Simulation summary

Mo2Re2H3 (Pbam) | r²SCAN | mean atomic volume: 9 Å3/atom
CrNb5O4 (P4/mmm), double counting: following, bands: pbesol, kelvin: 600 | PBEsol+DMFT at 600 K, paramagnetic | band gap of the paramagnetic state from DMFT: 0.0 eV | effective mass enhancement from dynamical mean-field theory: 1.12 | Sommerfeld coefficient γ per formula unit from DMFT: 11.8 mJ/(mol K²) | long-time local moment from DMFT: 0.12 Bohr magnetons | instantaneous local moment (DFT+DMFT): 1.87 Bohr magnetons
Nb6Si (Pmmn), no spin | r²SCAN | calculated band gap E_g: 0.0 eV
Zr2Nb6Mn9Be2 (P-6m2), (10-10) surface | r²SCAN | E_surf: 2.2 J m⁻²
NbCr2C2 (P63/mmc) | r²SCAN | ρ: 6.54 g/cm³ | cohesive energy (E_coh): 5.91 eV/atom | electronic density of states at the Fermi level N(E_F): 0.305 per eV per atom
W4CrFePtCu (P4/nmm) | r²SCAN (remark: the magnetic order is undecided) | highest magnetic moment on any atom: 3.14 Bohr magnetons | μ_0M_s: 0.26 T | abs(P(E_F)): 5 % | energy by which FM order is favored over the best competing order: -208.2 meV per magnetic atom
MnGaAs2 (I-42d), (110) facet | r²SCAN | work function: 5.1 eV
Mn2MoN3 (Cm) | r²SCAN (remark: not an altermagnet) | transport spin polarization for the optimal current direction: 0.00 % | maximal altermagnetic spin-splitting energy: 0.00 eV | average AM spin splitting: 0.000 eV
Fe2RuAl3 (P4/mmm), spin-paired calculation | r²SCAN | heat of formation: -0.3 eV/atom
Ni(BF4)F2 (P-1) | r2SCAN+U | heat of formation: -2.4 eV/atom
ScVWO7 (C2/m) | r2SCAN+rVV10 | ρ: 4.89 g/cm³ | decomposition energy ΔE_d (compound minus competing phases): 54 meV atom⁻¹ | cohesive energy (E_coh): 6.54 eV/atom
SrHgNb2O7 (Imma) | G0W0 with the Bethe-Salpeter equation (from r2SCAN) | lowest direct exciton energy (G0W0+BSE): 3.58 eV | calculated exciton binding energy E_b accounted for in the optical band gap: 0.28 eV
TaCoB2 (Cmcm) | r²SCAN | mean atomic volume: 9 Å3/atom
Cu2BeO3 (I-4m2) | r2SCAN+U | heat of formation: -1.5 eV/atom
Sm2Mn2Co15 (R-3m) | r²SCAN | ρ: 8.67 g/cm³ | decomposition energy ΔE_d (compound minus competing phases): 8 meV atom⁻¹ | electronic density of states at the Fermi level N(E_F): 0.59 per eV per atom
Li2CdGe (Fm-3m) | r2SCAN+D4 | net spin moment: 0.0 Bohr magnetons per atom
BaCO3 (P-6c2), (0001) facet | r²SCAN (remark: may be polar) | E_surf: 1.5 J m⁻²
BiFe2SbO6 (R3) | r2SCAN+U (remark: not an altermagnet) | transport spin polarization for the optimal current direction: 0.00 % | maximal altermagnetic spin-splitting energy: 0.00 eV | average AM spin splitting: 0.000 eV
NaBaFe3O6 (Ia-3), (321) facet | r2SCAN+U (remark: may be polar) | E_surf: 0.8 J m⁻²
TaMn2AlC2 (P63/mmc) | r²SCAN | highest magnetic moment on any atom: 1.99 Bohr magnetons | μ_0M_s: 0.00 T | abs(P(E_F)): 0.00 % | energy by which FM order is favored over the best competing order: -49 meV per magnetic atom
NaCaY2Mn2Zr2O12 (Cc) | r²SCAN | energy of the lowest non-altermagnetic order relative to the lowest altermagnetic order: -31.6 meV per magnetic atom
SmN (Fm-3m), (100) facet | r²SCAN | E_surf: 1.0 J m⁻²
TaNiP (P-62m) | r²SCAN | mean atomic volume: 13 Å3/atom
Li2PtO2 (Immm), (100) facet | r²SCAN | E_surf: 0.8 J m⁻²